Calculated properties

compound	symmetry	functional	result
ScCo4Sn	F-43m	r2SCAN meta-GGA	electron occupation of the 3d subshell per scandium atom 2.1; E_F-referenced center of mass of the occupied Sc 3d partial DOS -2.44 eV; electron occupation of the 3d subshell per cobalt atom 7.7; E_F-referenced center of mass of the occupied Co 3d partial DOS -2.82 eV; electron occupation of the 5s subshell per tin atom 1.4; E_F-referenced center of mass of the occupied Sn 5s partial DOS -8.64 eV
Tl2Sn(BO3)2	R-3m, No. 166	r²SCAN+rVV10	conduction-band effective mass 0.63 m0